{"compound": "V₈S₇(010) slab", "space_group": "Pm", "method": "r2SCAN meta-GGA", "remark": "on (010), next to V", "E_FS(N₂ dissociation, adjacent fragments, r²SCAN) [eV]": -4.03}
{"compound": "LaRuSnH(001) slab", "space_group": "Pnma", "method": "r2SCAN meta-GGA", "remark": "on (001), next to La, Ru and Sn", "E_FS(N₂ dissociation, adjacent fragments, r²SCAN) [eV]": -0.80}
{"compound": "Li₂₄NiZn₇P₄(0001) slab", "space_group": "P3m1", "method": "r2SCAN meta-GGA", "remark": "on the first side of (0001), next to Li, Ni and Zn", "E_FS(N₂ dissociation, adjacent fragments, r²SCAN) [eV]": -1.46}
{"compound": "TaWB₂(21-1) slab", "space_group": "C2/m", "method": "r2SCAN meta-GGA", "remark": "on (21−1), next to B and Ta", "E_FS(N₂ dissociation, adjacent fragments, r²SCAN) [eV]": -1.80}
{"compound": "Ti₄AlGeSi₆(001) slab", "space_group": "P-1", "method": "r2SCAN meta-GGA", "remark": "on (001), next to Si and Ti", "E_FS(N₂ dissociation, adjacent fragments, r²SCAN) [eV]": -1.65}